Computed values

1. monoclinic indium gallium zinc oxide (P2/m), Li–N defect pair (Li_{Zn}–N_{O}), cation-ordered model, O sublattice site surrounded by 2 Ga + 2 Zn at 2.03 Å on average, spin moment 1 μB at charge +3 and 2 μB at charge +2, higher-energy local minimum at charge +3: HISS (remark: it has rearranged away from the named sites; one charge is never the lowest (negative U); this method missed its lab check) (2+/3+) charge transition level above the VBM 0.37 eV, (2+/3+) charge transition level below the CBM 3.68 eV
2. a free-standing (111) film of 6 cation layers cut from monoclinic (P21/c) HfO2, bare, doped with 1 Si for Hf per 49 Å² cell, dopants in the second cation layer: one-shot HSE06 on r2SCAN+rVV10 orbitals and geometries (remark: the same calculation in r2SCAN+rVV10 missed its lab check) E_seg (vs. middle of the slab, negative = favorable) -0.771 eV per Si